Computed values

SevenNet-0 (machine-learned potential) gives monoclinic Na$_{2}$ZnSnO$_{4}$ (space group C2/m) a Voigt–Reuss–Hill shear modulus of 50.13 GPa, a VRH Young's modulus of 129.4 GPa, a Poisson's ratio from the Hill-averaged bulk and shear moduli of 0.290, a polycrystalline longitudinal sound velocity of 5.761 km s⁻¹, a S-wave velocity of the polycrystalline material of 3.131 km s⁻¹ and a θ$_{D}$ from elastic constants of 455.1 K.

DFT (PBE) predicts that trigonal TiCuAl (space group P3m1) (remark: doubtful) has a Voigt–Reuss–Hill shear modulus of 39.07 GPa, a VRH Young's modulus of 104.4 GPa, an elastic stiffness constant C$_{11}$ of 153.4 GPa, an elastic stiffness constant C$_{12}$ of 88.31 GPa, an elastic stiffness constant C$_{13}$ of 62.74 GPa and an elastic stiffness constant C$_{33}$ of 228.6 GPa.

PET-OMat-S (machine-learned potential) predicts that monoclinic Ga$_{2}$Al$_{4}$P$_{3}$Sb$_{3}$ (space group Pm) has a Voigt–Reuss–Hill shear modulus of 33.44 GPa, a VRH Young's modulus of 84.20 GPa, an ω$_{max}$(Γ) of the simulation cell of 398.3 cm⁻¹, a Poisson's ratio from the Hill-averaged bulk and shear moduli of 0.259, a Vickers hardness H$_{V}$ from an empirical formula of 5.050 GPa and a polycrystalline longitudinal sound velocity of 5.153 km s⁻¹.

PET-MAD-S 1.6+D3(BJ) (machine-learned potential) gives monoclinic ordered Ta$_{0.5}$Nb$_{0.5}$P (space group Pc) a Voigt–Reuss–Hill shear modulus of 102.8 GPa, a VRH Young's modulus of 257.3 GPa, an ω$_{max}$(Γ) of the simulation cell of 390.4 cm⁻¹ and a ΔE$_{mix}$ vs. I41md NbP and I41md TaP of -0.677 meV atom⁻¹.

PET-MAD-S 1.6 (machine-learned potential) gives cubic ordered AlAs$_{0.25}$P$_{0.75}$ (space group P-43m) a Voigt–Reuss–Hill shear modulus of 45.08 GPa, a VRH Young's modulus of 113.0 GPa, an ω$_{max}$(Γ) of the simulation cell of 421.3 cm⁻¹, a ΔE$_{mix}$ vs. F-43m AlP and F-43m AlAs of 5.625 meV atom⁻¹, a Poisson's ratio from the Hill-averaged bulk and shear moduli of 0.253 and a Vickers hardness H$_{V}$ from an empirical formula of 6.808 GPa.

SevenNet-l3i5 (machine-learned potential) gives cubic TaMnIrAl (space group F-43m) a Voigt–Reuss–Hill shear modulus of 20.61 GPa, a VRH Young's modulus of 59.61 GPa, an elastic stiffness constant C$_{11}$ of 187.0 GPa, an elastic stiffness constant C$_{12}$ of 183.5 GPa, an elastic stiffness constant C$_{44}$ of 60.61 GPa and a Poisson's ratio from the Hill-averaged bulk and shear moduli of 0.446.

SevenNet-l3i5 (machine-learned potential) predicts that rhombohedral La$_{3}$LuZr$_{4}$O$_{14}$ (space group R-3m) has a Voigt–Reuss–Hill shear modulus of 79.57 GPa, a VRH Young's modulus of 204.4 GPa and an ω$_{max}$(Γ) of the simulation cell of 729.8 cm⁻¹.

DFT (PBEsol) gives orthorhombic ordered NbAs$_{0.5}$P$_{0.5}$ (space group Imm2) a Voigt–Reuss–Hill shear modulus of 108.0 GPa and a VRH Young's modulus of 272.4 GPa.

DFT (PBE) predicts that orthorhombic In$_{3}$PAs$_{2}$ (space group Imm2) (remark: doubtful) has a Voigt–Reuss–Hill shear modulus of 25.44 GPa, a VRH Young's modulus of 65.59 GPa, a Poisson's ratio from the Hill-averaged bulk and shear moduli of 0.289, a Vickers hardness H$_{V}$ from an empirical formula of 3.841 GPa, a polycrystalline longitudinal sound velocity of 4.102 km s⁻¹ and a S-wave velocity of the polycrystalline material of 2.234 km s⁻¹.

PET-OMat-S (machine-learned potential) predicts that orthorhombic Hf$_{4}$TiCrN$_{6}$ (space group Cmmm) has a Voigt–Reuss–Hill shear modulus of 142.1 GPa, a VRH Young's modulus of 357.2 GPa, an ω$_{max}$(Γ) of the simulation cell of 668.4 cm⁻¹, a ΔE$_{mix}$ vs. I4/mmm Hf$_{2}$TiN$_{3}$ and I4/mmm Hf$_{2}$CrN$_{3}$ of 11.24 meV atom⁻¹, a Poisson's ratio from the Hill-averaged bulk and shear moduli of 0.257 and a polycrystalline longitudinal sound velocity of 6.215 km s⁻¹.

PET-MAD-S 1.6 (machine-learned potential) predicts that monoclinic ordered K$_{0.5}$Rb$_{0.5}$YCdAs$_{2}$ (space group Cm) has a Voigt–Reuss–Hill shear modulus of 26.06 GPa, a VRH Young's modulus of 65.91 GPa, an ω$_{max}$(Γ) of the simulation cell of 214.7 cm⁻¹ and a ΔE$_{mix}$ vs. Cmc21 RbYCdAs$_{2}$ and Cmc21 KYCdAs$_{2}$ of 0.648 meV atom⁻¹.

SevenNet-l3i5 (machine-learned potential) predicts that Pb2ZrTiO6 (space group P4/mmm) has a Voigt–Reuss–Hill shear modulus of 78.18 GPa, a VRH Young's modulus of 202.2 GPa, an elastic stiffness constant C$_{11}$ of 268.9 GPa, an elastic stiffness constant C$_{12}$ of 126.0 GPa, an elastic stiffness constant C$_{13}$ of 99.24 GPa and an elastic stiffness constant C$_{33}$ of 279.1 GPa. Experimentally, PbZr0.5Ti0.5O3 (alloy) has a shear modulus of 30 GPa (ceramic, sample possibly porous).

PET-MAD-S 1.6 (machine-learned potential) predicts that WC (space group Fm-3m) has a Voigt–Reuss–Hill shear modulus of 125.2 GPa, a VRH Young's modulus of 334.1 GPa, an elastic stiffness constant C$_{11}$ of 726.1 GPa, an elastic stiffness constant C$_{12}$ of 143.2 GPa and an elastic stiffness constant C$_{44}$ of 65.21 GPa. Experiment gives WC (P-6m2) a shear modulus of 270 GPa (298 K). Experiment gives WC (simple hexagonal, P-6m2) a Young's modulus of 696 GPa.

PET-OMAD-S (machine-learned potential) predicts that Zr2NbC2N (space group P-3m1) has a Voigt–Reuss–Hill shear modulus of 153.6 GPa, a VRH Young's modulus of 380.1 GPa, an elastic stiffness constant C$_{11}$ of 430.0 GPa, an elastic stiffness constant C$_{12}$ of 135.4 GPa, an elastic stiffness constant C$_{13}$ of 156.8 GPa and an elastic stiffness constant C$_{33}$ of 415.8 GPa.

MACE-MPA-0 (machine-learned potential) gives monoclinic Sc$_{2}$GeSiO$_{7}$ (space group Cm) a Voigt–Reuss–Hill shear modulus of 59.85 GPa, a VRH Young's modulus of 158.2 GPa, a Poisson's ratio from the Hill-averaged bulk and shear moduli of 0.322, a polycrystalline longitudinal sound velocity of 7.852 km s⁻¹, a S-wave velocity of the polycrystalline material of 4.022 km s⁻¹ and a θ$_{D}$ from elastic constants of 580.3 K.

SevenNet-0 (machine-learned potential) gives Pb2Sn4Se3Te3 (space group P2/m) a Voigt–Reuss–Hill shear modulus of 17.94 GPa, a VRH Young's modulus of 46.46 GPa, a Poisson's ratio from the Hill-averaged bulk and shear moduli of 0.295, a polycrystalline longitudinal sound velocity of 3.030 km s⁻¹, a S-wave velocity of the polycrystalline material of 1.633 km s⁻¹ and a θ$_{D}$ from elastic constants of 172.7 K.